DFT results

Calculations on a Cl atom (in Cl3Zr; bonded to Zr, and to Zn of the surface; one of 2 alike) of the adsorbed product of the step O-H* + ZrCl4 → O-ZrCl3* + HCl on hydroxylated (0001) slab of wurtzite ZnO (bridging OH: 5.6 nm⁻²) (at a coverage of 0.92/nm²) with r2SCAN ΔSCF on r2SCAN+rVV10 geometries (remark: not checked against measurements; the slab has an unscreened polarization field; the product may have lower forms) yield a core-level Cl 2p3/2 binding-energy shift (relative to Cl bonded to Zr in gaseous ZrCl4) of -4.13 eV, an initial-state part of the Cl 2p3/2 shift (relative to Cl bonded to Zr in gaseous ZrCl4) of -2.86 eV and a final-state (screening) part of the Cl 2p3/2 shift (relative to Cl bonded to Zr in gaseous ZrCl4) of -1.27 eV.
With HSE06, we obtain for Si(Zr)–V(O) in monoclinic ZrO2 (ground-state structure at each charge state q) (remark: not checked against measurements) a lowest principal value of the elastic dipole (positive if it expands the crystal) (charge +2, Fermi level at the valence band top) of -15.8 eV, a middle principal value of the elastic dipole (positive if it expands the crystal) (charge +2, Fermi level at the valence band top) of -5.3 eV and a highest principal value of the elastic dipole (positive if it expands the crystal) (charge +2, Fermi level at the valence band top) of 11.4 eV.
Calculations on the fragmentation of an isolated RuH2(CO)2 molecule into RuH2(CO)⁻ and CO upon electron attachment with CCSD(T)//ωB97X-D3(BJ) (remark: not checked against measurements) yield a thermochemical threshold energy at 0 K of 0.57 eV.
With TASK on r2SCAN geometries, we obtain for 3C-SiC (F-43m) with P on 3.7% of the Si sites (1.8×10²¹ cm⁻³) (periodic array of neutral dopants, at the undoped r2SCAN lattice, no spin-orbit coupling) (remark: not checked against measurements) a band velocity relative to the undoped band's (corrected for the array's band folding, at the Fermi surface) of 0.99, a spectral weight kept by the unfolded band (at the Fermi surface) of 98 %, a share of the band on P (at the Fermi surface) of 6.2 % and a share of the band on the replaced atom before doping (at the Fermi surface) of 2.6 %.
With rev-vdW-DF2//r2SCAN+rVV10, we obtain for the reaction APTES → C9H22NO3Si* + H* (by C-H scission; APTES = (3-aminopropyl)triethoxysilane) on clean Ru(0001) (surface cell area 1.01 nm²) (remark: not checked against measurements) a reaction energy (from the separated reactants to the adsorbed products, with the surface annealed) of -2.68 eV.
Calculations on the gas-phase dissociative electron attachment e⁻ + ZnCl(OiPr) → Zn(OiPr) + Cl⁻ with ωB97M-V//ωB97X-D3(BJ) (remark: not checked against measurements) yield a thermochemical threshold energy at 0 K of 0.92 eV.
Calculations on the Hg(Hf) defect in monoclinic HfO2 (P21/c, no. 14) (N↑ − N↓ equivalent to 0 μB at q = +2 and 1 μB at q = +1) with r²SCAN (remark: such values missed their lab check) yield a relaxation energy (charge +2, from the geometry of charge +1) of 0.79 eV, a Huang Rhys factor (charge +2, from the geometry of charge +1) of 28, an effective phonon energy (charge +2, along the +2/+1 configuration coordinate) of 21 meV, a relaxation energy (charge +1, from the geometry of charge +2) of 1.01 eV, a Huang Rhys factor (charge +1, from the geometry of charge +2) of 41 and an effective phonon energy (charge +1, along the +2/+1 configuration coordinate) of 19 meV.
With DD-PBE0 on HSE06 geometries, we obtain for the B(C) defect in 3C-SiC (F-43m, no. 216) (3C polytype, charge +1, spin 1, about C3v symmetry, nucleus: Si with 3 C at 1.89 Å and 1 B at 1.93 Å, 1.93 Å from the atom with the most spin) (remark: the ground state is unsure) a net spin on the atom (in its Voronoi cell) of 0.003 electrons.
Calculations on a free-standing 1.24 nm thick (111) film of NiSi2 (Fm-3m) (12 atomic layers, both faces Si-terminated and cut 0.78 Å above the next Ni layer, with 8 Cl atoms/nm² adsorbed in an ordered layer on the top face) with r²SCAN yield a relaxed interlayer spacing (layers 1 and 2 from the top) of 0.889 Å, a relaxed interlayer spacing (layers 2 and 3 from the top) of 0.524 Å and a relaxed interlayer spacing (layers 3 and 4 from the top) of 1.696 Å.
Calculations on an O atom (bonded to 2 In and 1 Zn at 1.91 to 2.08 Å) in amorphous-phase InGaZnO4 (defect-free, melt-quenched sample 3) with r²SCAN (remark: such values missed their lab check; a learned potential made the glass) yield a quadrupole coupling C_Q of ¹⁷O of 5.89 MHz and a field-gradient asymmetry η of 0.45.
Calculations on P42/nmc-phase Hf0.5Zr0.5O2 (tetragonal) (epitaxial constraint: polar phase (101), biaxial strain +2%, orientation of lowest energy for this phase, 1 SQS, Hf16Zr16O64) with r²SCAN (remark: not checked against measurements; the tetragonal cell is distorted, and is tetragonal only on average) yield a shortest edge of the pseudocubic cell of 5.069 Å, a middle edge of the pseudocubic cell of 5.152 Å and a longest edge of the pseudocubic cell of 5.220 Å.
Calculations on the O(i) defect in beta-Si3N4 (charge 0, atom: Si with 4 N at 1.74 to 1.87 Å and 1 O at 1.80 Å, 1.8 Å from the defect) with HSE06 ΔSCF on r2SCAN geometries (remark: such values missed their lab check; the frozen core may make Si's shifts 10 to 20% too large) yield a core-level Si 2p binding-energy shift (relative to the perfect crystal) of 0.38 eV.
Calculations on the gas-phase dissociative electron attachment e⁻ + WOCl3 → WOCl2 + Cl⁻ with ωB97M-V//ωB97X-D3(BJ) (remark: not checked against measurements; a ground state's spin is unsure) yield a thermochemical threshold energy at 0 K of 0.16 eV.
With PBE0-D3(BJ)//ωB97X-D3(BJ), we obtain for the gas-phase electron-impact dissociative ionization SnF4(CO) + e⁻ → CO⁺ + SnF4 + 2e⁻ (remark: not checked against measurements) a thermochemical threshold energy at 0 K of 14.24 eV.
With r2SCAN+rVV10, we obtain for imidazole adsorbed on amorphous SiO2 with 2.1 OSiMe3 and 2.1 OH per nm² (adsorbed as the whole molecule, 0.69 per square nanometre) (remark: not checked against measurements; distant slab atoms move, so it may depend on the cell's size; one small patch, and a learned potential made the glass; the surface is metastable, as it has a lower form) an adsorption energy (negative if bound) of -0.86 eV.
With r2SCAN+rVV10, we obtain for anatase TiO2 co-doped with 2 Ga and 1 Mo on Ti sites per 8 formula units (energetically most favorable arrangement found, stress-free monoclinic cell (Cm)) (remark: not checked against measurements) a mean bond length of Ti of 1.943 Å, an effective coordination number of Ti of 5.9, a mean bond length of Ga of 1.969 Å, an effective coordination number of Ga of 5.9, a mean bond length of Mo of 1.901 Å and an effective coordination number of Mo of 5.9.